First-principles data

HgCd₂BeTe₄ in I4̄2m, tetragonal
functional: WC
remark: doubtful: it includes the strain energy of another functional's geometry
energy of mixing from BeCd3Te4 and BeHg3Te4 in the I-42m structure: 0.436 meV/atom